Calculations on oxygen at the asymmetric (10 6̄ 4̄ 1)/(8 6̄ 2̄ 9̄) grain boundary with 70° misorientation in hexagonal close-packed ruthenium (lowest arrangement found, 3.97 solute atoms per nm²) with DFT-r2SCAN (remark: not checked against measurements; the solute changed the boundary's structure; a lower structure may exist) yield a segregation energy from its most stable site in bulk Ru, mean per solute atom (negative if bound) of -2.78 eV.